First-principles data

TiMo2S6 (P-31m, #162)
functional: rev-vdW-DF2
heat of formation: -0.99 eV per atom

Eu3ScPt4 (P4/mmm)
functional: r2SCAN
heat of formation: -1.07 eV per atom

MgIn2GaSn2 (Ibam, #72)
functional: PET-OMat-S (machine-learned potential)
heat of formation: -0.02 eV per atom

PtCuGaAl (F-43m, #216)
functional: mBEEF
heat of formation: -0.61 eV per atom

SnIn2Se2Te2 (I-4m2, #119)
functional: r2SCAN
heat of formation: -0.34 eV per atom

SrAg2GeS2Se2 (P1, #1), P1 atomic arrangement with 50% mixed pairs
functional: r2SCAN
heat of formation: -0.84 eV per atom

MgBeHg2Te4 (P3m1, #156)
functional: r2SCAN
heat of formation: -0.40 eV per atom

Ga3Al5Sb7As (R3m, #160)
functional: PBEsol
heat of formation: -0.14 eV per atom

Ba3ScPt4 (P4/mmm, #123)
functional: r2SCAN
heat of formation: -0.85 eV per atom

ZrV2C2 (R-3m, #166)
functional: PET-OMAD-S (machine-learned potential)
heat of formation: -0.58 eV per atom

In2Al3P3S3 (Pmm2)
functional: LDA
remark: doubtful: it includes the strain energy of another functional's geometry
heat of formation: -0.63 eV per atom

NiTa2Ge2 (C2/m, #12)
functional: SevenNet-l3i5 (machine-learned potential)
heat of formation: -0.32 eV per atom

TiMoIr2Co4 (Cmmm)
functional: SevenNet-l3i5 (machine-learned potential)
heat of formation: -0.26 eV per atom

Mg4S2SeTe (I-42m, #121)
functional: r2SCAN
heat of formation: -1.42 eV per atom

NiAuPd3In (P-6m2)
functional: AM05
remark: doubtful: it includes the strain energy of another functional's geometry
heat of formation: -0.13 eV per atom

Zr5Se8Te2 (P3m1, #156)
functional: LDA
remark: doubtful: it includes the strain energy of another functional's geometry
heat of formation: -1.29 eV per atom

PtPdIn4 (P4/mmm)
functional: PET-OMat-S (machine-learned potential)
heat of formation: -0.45 eV per atom

W4S2Se5Te (P3m1, #156)
functional: r²SCAN+rVV10
heat of formation: -0.60 eV per atom

MgCdIn4Se8 (R3m, #160)
functional: HSE06
remark: doubtful: it includes the strain energy of another functional's geometry
heat of formation: -0.73 eV per atom

In4B3N2As5 (R3m)
functional: r2SCAN
heat of formation: 0.20 eV per atom

TiNiSi3 (Cmmm)
functional: PBEsol
heat of formation: -0.50 eV per atom

VPtPdCu (F-43m, #216)
functional: PBEsol
heat of formation: -0.21 eV per atom

ScSi2 (Cmcm)
functional: PBEsol
heat of formation: -0.62 eV per atom

Al2NP (Cm, #8)
functional: SCAN
remark: doubtful: it includes the strain energy of another functional's geometry
heat of formation: -1.01 eV per atom